{"formula": "Nb6Zn7", "sg": "R-3m, #166", "case": "dilute limit of Hf doping", "xc": "DFT (r2SCAN)", "remark": "it replaces Nb", "heat of solution at saturation [eV]": -0.16, "change of volume [Å³ per solute atom]": 3.2}
{"formula": "Ti4GeSi3", "sg": "P21/m, #11", "case": "dilute limit of P doping", "xc": "DFT (r2SCAN)", "remark": "it replaces Ge", "heat of solution at saturation [eV]": 0.44, "change of volume [Å³ per solute atom]": -4.7}
{"formula": "211 MAX phase vanadium aluminium carbide", "case": "dilute limit of Bi doping", "xc": "DFT (r2SCAN)", "remark": "it replaces Al", "heat of solution at saturation [eV]": 1.30, "change of volume [Å³ per solute atom]": 7.1}
{"formula": "ScV2Al20", "sg": "Fd-3m, #227", "case": "dilute limit of Cu doping", "xc": "DFT (r2SCAN)", "remark": "it replaces Al", "heat of solution at saturation [eV]": 0.19, "change of volume [Å³ per solute atom]": -5.1}
{"formula": "tetragonal perovskite monostrontium ruthenate", "sg": "I4/mcm, #140", "case": "dilute limit of Hf doping", "xc": "DFT (r2SCAN)", "remark": "it replaces Ru", "heat of solution at saturation [eV]": 0.03, "change of volume [Å³ per solute atom]": 7.2}
{"formula": "B13C2", "sg": "R-3m", "case": "dilute Zr solute", "xc": "DFT (r2SCAN)", "remark": "it replaces B", "heat of solution at saturation [eV]": 1.40, "change of volume [Å³ per solute atom]": 4.9}
{"formula": "α-SnO", "sg": "P4/nmm", "case": "dilute Cu solute", "xc": "r2SCAN+rVV10", "remark": "it replaces Sn", "heat of solution at saturation [eV]": 1.82, "change of volume [Å³ per solute atom]": -2.0, "solute moment [μB]": 0.6}
{"formula": "Ru5Si3", "sg": "Pbam, #55", "case": "dilute boron replacing silicon (BSi)", "xc": "DFT (r2SCAN)", "heat of solution at saturation [eV]": 0.74, "change of volume [Å³ per solute atom]": -3.4}